First-principles data

r2SCAN+rVV10 run on Si4O5N2 with an amorphous structure, reaction Si-N + HBr → Si-Br + H-N of one molecule with one Si-N bond, one site selected as typical, initial bond length 1.73 Å, attacked Si linked to 2 O and 2 N, leaving-group N to 3 Si at 107° and 129° to the bond being broken (remark: a learned potential made the glass) finished: ΔE_ZPE (free gas + empty glass → pre-reactive complex) = 0.05 eV
r2SCAN+rVV10 run on SnO2 with an amorphous structure, reaction Sn-O + H2O → Sn-OH + H-O of one molecule with one Sn-O bond, representative scissile bond of 2.22 Å, attacked Sn center 7-fold coordinated by O, departing O 3-fold by Sn, angled 113° and 139° from that bond (remark: a learned potential made the glass; other bonds change too) finished: ΔE_ZPE (free gas + empty glass → pre-reactive complex) = 0.13 eV
r2SCAN+rVV10 run on hydrogenated amorphous silicon carbonitride (SiCN:H) with 21% H (modelled as Si46N32C26H28), reaction Si-C + H2 → Si-H + H-C of one molecule with one Si-C bond, at one 1.9 Å bond picked as typical, with the attacked Si bonded to 3 N and 1 C, and the leaving C to 1 H and 3 Si at angles of 87°, 123° and 136° to the bond (remark: the glass is a bond-switching model; this glass's gap and easiest reactions may be those of defects) finished: ΔE_ZPE (free gas + empty glass → pre-reactive complex) = 0.11 eV, ZPE correction to the reaction energy (from the gas-phase molecule and pristine glass) = 0.31 eV
r2SCAN+rVV10 run on GeO2 with an amorphous structure, reaction Ge-O + HBr → Ge-Br + H-O of one molecule with one Ge-O bond, representative scissile bond of 1.75 Å, attacked Ge center 4-fold coordinated by O, departing O 2-fold by Ge with a bond angle of 135° (remark: a learned potential made the glass) finished: ΔE_ZPE (free gas + empty glass → pre-reactive complex) = 0.03 eV
r2SCAN+rVV10 run on hydrogenated a-SiC containing 42 atom % H (Si40C44H60 supercell), reaction Si-CH3 + H2S → Si-SH + CH4 of one molecule with one Si-CH3 bond, single typical site, bond length 1.89 Å, first shell of target Si: 4 C, of leaving C: 3 H and 1 Si, angles to the bond at C: 111°, 111°, 112° (remark: the glass is a bond-switching model) finished: ΔE_ZPE (free gas + empty glass → pre-reactive complex) = 0.10 eV, zero-point correction to E_TS, with the free gas and the empty glass as reference = 0.08 eV, zero-point contribution to the reaction energy (referenced to the isolated molecule and the empty glass, by-product in the gas phase) = 0.07 eV
r2SCAN+rVV10 run on fluorine-doped silicate glass (SiOF) with 7 at% F (Si36F8O68 supercell), reaction Si-O + H2S → Si-SH + H-O of one molecule with one Si-O bond, one 1.62 Å Si-O bond singled out for a low TS, attacked Si center bearing 1 F and 3 O, outgoing O attached to 2 Si with its other bond 122° from the one that breaks (remark: the glass is a bond-switching model) finished: ΔE_ZPE (free gas + empty glass → pre-reactive complex) = 0.07 eV, zero-point correction to E_TS, with the free gas and the empty glass as reference = -0.01 eV, ZPE correction to the reaction energy (from the gas-phase molecule and pristine glass) = 0.14 eV
r2SCAN+rVV10 run on amorphous As2Se3, reaction As-As + H2 → As-H + H-As of one molecule with one As-As bond, at one 2.51 Å bond picked for a low transition state and as typical, with the attacked As bonded to 1 Se and 2 As, and the leaving As to 2 Se and 1 As at angles of 89° and 107° to the bond (remark: a learned potential made the glass) finished: ΔE_ZPE (free gas + empty glass → pre-reactive complex) = 0.08 eV, ZPE correction to the reaction energy (from the gas-phase molecule and pristine glass) = 0.14 eV
r2SCAN+rVV10 run on LaAlO3 with an amorphous structure, reaction La-O + CH3OH → La-OCH3 + H-O of one molecule with one La-O bond, one typical reaction site, bond length 2.33 Å, first shell of the attacked La: 7 O, of the leaving O: 1 Al and 2 La at 98° and 131° to the bond (remark: a learned potential made the glass; other bonds change too; includes a lasting rearrangement of the glass) finished: ΔE_ZPE (free gas + empty glass → pre-reactive complex) = 0.08 eV
r2SCAN+rVV10 run on organosilicate glass (SiCOH) with CH3/Si = 1/3 (Si30C10O55H30 model), reaction Si-CH3 + HBr → Si-Br + CH4 of one molecule with one Si-CH3 bond, scission of a representative 1.83 Å bond, with 3 O and 1 C around the attacked silicon and 3 H and 1 Si around the leaving carbon, whose other bonds lie 109°, 111° and 112° from it (remark: the glass is a bond-switching model) finished: ΔE_ZPE (free gas + empty glass → pre-reactive complex) = 0.05 eV, zero-point correction to E_TS, with the free gas and the empty glass as reference = 0.05 eV, zero-point contribution to the reaction energy (referenced to the isolated molecule and the empty glass, by-product in the gas phase) = 0.07 eV
r2SCAN+rVV10 run on amorphous silicon oxycarbide with 9% C and no H (modelled as Si42C10O64), reaction Si-O + H2S → Si-SH + H-O of one molecule with one Si-O bond, at one 1.66 Å bond picked as typical, with the attacked Si bonded to 3 O and 1 C, and the leaving O to 2 Si at an angle of 129° to the bond (remark: the glass is a bond-switching model) finished: ΔE_ZPE (free gas + empty glass → pre-reactive complex) = 0.05 eV
r2SCAN+rVV10 run on amorphous Hf2Si2O5N2, reaction Si-N + HCl → Si-Cl + H-N of one molecule with one Si-N bond, at one 1.72 Å bond picked as typical, with the attacked Si bonded to 2 O and 2 N, and the leaving N to 3 Si at angles of 109° and 128° to the bond (remark: a learned potential made the glass; other bonds change too) finished: ΔE_ZPE (free gas + empty glass → pre-reactive complex) = 0.08 eV
r2SCAN+rVV10 run on SiOCN (amorphous, 11 at% H, model formula Si40O40N18C10H14), reaction Si-N + H2S → Si-SH + H-N of one molecule with one Si-N bond, at one 1.74 Å bond picked for a low transition state, with the attacked Si bonded to 1 O, 1 N and 2 C, and the leaving N to 1 H and 2 Si at angles of 113° and 121° to the bond (remark: the glass is a bond-switching model) finished: ΔE_ZPE (free gas + empty glass → pre-reactive complex) = 0.08 eV